| Compound | Space group | Method | Result |
|---|---|---|---|
| Bi2Cu(SeO3)4 | P21/c | hybrid DFT (HSE06) | largest unsigned sphere-projected magnetic moment among copper sites 0.75 μ_B |
| MgGa12Al7 | R-3, no. 148 | DFT (r2SCAN) | interband ε_2 at 0.5 eV 298; interband ε_2 at 0.75 eV 197; interband ε_2 at 1 eV 126; interband ε_2 at 1.25 eV 80; interband ε_2 at 1.5 eV 52; interband ε_2 at 2 eV 25 |
| ScPd4Au3 | I4/mmm, no. 139 | DFT (r2SCAN) | interband ε_2 at 3 eV 13; interband ε_2 at 5 eV 5.9 |
| Ti6ON5 | C2/m, no. 12 | DFT (r2SCAN) | 44 component of the elastic stiffness tensor in Voigt notation 199 GPa; 55 component of the elastic stiffness tensor in Voigt notation 194 GPa; 66 component of the elastic stiffness tensor in Voigt notation 170 GPa; 15 component of the elastic stiffness tensor in Voigt notation -25.7 GPa; 25 component of the elastic stiffness tensor in Voigt notation 30.6 GPa; 35 component of the elastic stiffness tensor in Voigt notation 3.1 GPa |